Simulation summary

[vdW-DF-cx] GaInS2 in P63mc, ultrathin sheet, 2 monolayers: theoretical bandgap energy = 1.5 eV
[HISS+SOC] TaGeSb(100) slab in P4/nmm, 5.6 Å thick: theoretical bandgap energy = 0.0 eV
[hybrid DFT (HSE06)] SnGeTe3 in Ima2: theoretical bandgap energy = 0.0 eV
[HISS] Al3Mn4Ta(110) slab in P4/mmm, 8.5 Å thick: theoretical bandgap energy = 0.0 eV
[hybrid DFT (HSE06)] NiHf2Si2 in C2/m: theoretical bandgap energy = 0.0 eV
[hybrid DFT (HSE06)] MnLi2TeO6(100) slab in C2, 7.1 Å thick: theoretical bandgap energy = 2.8 eV
[hybrid DFT (HSE06)] Ba3SiI2 in Fddd: theoretical bandgap energy = 0.7 eV
[DFT-PBEsol] YSeF(10-10) slab in P63/mmc, 10.5 Å thick: theoretical bandgap energy = 1.9 eV
[DFT-PBEsol] Ta4In in I4/m, (001) surface, 6.9 Å film: theoretical bandgap energy = 0.0 eV
[PBEsol+DMFT] VCsP2S7 in C2: theoretical bandgap energy = 0.3 eV
[HSE12s] Zn6CuHf2(0001) slab in P-3m1, 11.1 Å thick: theoretical bandgap energy = 0.0 eV
[SCAN+rVV10] MoCu in P4/mmm: theoretical bandgap energy = 0.0 eV
[DFT-PBEsol] InZr2N(001) slab in Cmcm, 6.9 Å thick: theoretical bandgap energy = 0.0 eV
[r²SCAN+D3(BJ)] SiGe3S8 in I-42m: theoretical bandgap energy = 1.5 eV
[hybrid DFT (HSE06)] Cd2MgO3(100) slab in Cmc21, 5.3 Å thick: theoretical bandgap energy = 2.6 eV
[HSE03] WNb2(001) slab in I4/mmm, 14.6 Å thick: theoretical bandgap energy = 0.0 eV
[DFT-PBEsol] Al3PdIr2Zr3, (10-10)-cut slab, approximately 12 Å thick, indexed in the ordered unit cell, with Hf on the outermost Zr sites: theoretical bandgap energy = 0.0 eV
[HSE12s] MnCrVTi(110) slab in P4mm, 4.1 Å thick: theoretical bandgap energy = 0.0 eV
[MS-PBEl] Sn3InAu4Cd4 in P-43m: theoretical bandgap energy = 0.0 eV
[DFT (r2SCAN)] Ag3RuSc4 in P4/mmm: theoretical bandgap energy = 0.0 eV
[hybrid DFT (HSE06)] Sr3BaS4 in P63/mmc: theoretical bandgap energy = 2.8 eV
[hybrid DFT (HSE06)] Mn3Fe, (0001) film, about 12 Å thick ({0001} on the underlying hexagonal axes): theoretical bandgap energy = 0.0 eV
[HSE12s] GaZn8Ni6(10-11) slab in R-3, 11.1 Å thick: theoretical bandgap energy = 0.0 eV
[optB88-vdW] WNb2TaO8 in Imm2: theoretical bandgap energy = 0.0 eV